Calculations on NF3 [P213] with BSE on r2SCAN yield a F K-edge XLD of 0.00 Mb and a BSE depth of the lowest-energy F K-edge XAS peak below the CBM of 8.9 eV.

Calculations on NO2F [Cmcm] with BSE on r2SCAN yield a F K-edge XLD of 11.20 Mb and a BSE depth of the lowest-energy F K-edge XAS peak below the CBM of 6.3 eV.